With PBE, we obtain for hexagonal WN (#186) (-3.6% equibiaxial strain in (0001), other strain components zero) a lowest Γ-point phonon frequency excluding acoustic modes (imaginary reported as negative) of 64.70 cm^-1.
Calculations on tetragonal ordered Ba<sub>0.5</sub>Ca<sub>0.5</sub>TiO<sub>3</sub> (#123) (uniaxially strained by -0.8% along [110]) with rigid-ion Morse (force field) yield an elastic strain energy of 0.632 meV atom⁻¹ and an axial stress under uniaxial loading (tensile positive) of -2.105 GPa.
With PET-OMat-S (machine-learned potential), we obtain for monoclinic RbMg<sub>4</sub>ScAs<sub>4</sub> (#10) a volume per atom of 24.3 Å3/atom.
With HSE06@PBE, we obtain for cubic LaAlO<sub>3</sub> (#221) ((001)-plane biaxial strain: -1.5%) a calculated electronic band gap of 4.87 eV. Experimentally, unstrained LaAlO3 (amorphous) has a band gap of 5.6 eV.
With PBE, we obtain for rhombohedral Mg<sub>2</sub>TiSiO<sub>6</sub> (#146) ((10-10)-plane biaxial strain: +1.6%) an electron effective mass m* of 2.07 m0.
Calculations on orthorhombic CaPbTi<sub>2</sub>O<sub>6</sub> (#38) with LDA yield a calculated electronic band gap of 2.22 eV.
With PET-MAD-S 1.6 (machine-learned potential), we obtain for rhombohedral In<sub>6</sub>GaTe<sub>6</sub>Se (#160) (+2% equibiaxial strain in (0001), other strain components zero) an elastic strain energy of 6.273 meV atom⁻¹ and a direction-averaged in-plane stress σ<sub>ip</sub> (positive for tension) of 1.681 GPa.
With SCAN, we obtain for orthorhombic ordered Sn<sub>0.5</sub>Ge<sub>0.25</sub>Si<sub>0.25</sub>O<sub>2</sub> (#35) (+3% equibiaxial strain in (010), other strain components zero) a calculated electronic band gap of 0.98 eV.
Calculations on orthorhombic MnFe<sub>2</sub>Co<sub>3</sub> (#65) with PBE yield a max. atomic spin moment m<sub>s</sub> of 2.975 Bohr magnetons.
With MACE-MPA-0 (machine-learned potential), we obtain for orthorhombic ordered Sn<sub>1.5</sub>Ge<sub>2.5</sub>C (#44) a Debye temperature from elastic wave velocities of 229.1 K.
Calculations on In4PN3 (P-43m) with PET-MAD-S 1.6 (machine-learned potential) (remark: without LO-TO splitting) yield a highest-frequency Γ mode without LO–TO splitting of 498 cm^-1.
Calculations on MgZnO2 (Pmn21) (+3% uniaxial strain along [010], other dimensions held) with mBJ yield an electron effective mass m* of 0.41 m0.